First-principles data

At the PBEsol level, ScPt2Zn in P4/mmm shows a D(E) averaged from about 0.4 eV below to about 0.4 eV above EF of 0.271 states/eV per atom.